DFT results

- Ir₂InB (Cmcm), [010] axis strained uniaxially by -1%: DFT-r2SCAN energy difference ΔE with respect to the unstrained lattice 1.154 meV atom⁻¹, σ_uniaxial (tensile > 0) -2.621 GPa
- MnPd5Bi (P4/mmm), spins up-up-down: GAM (remark: doubtful) ΔE vs. the calculation with initially parallel spins 20.31 meV per Mn atom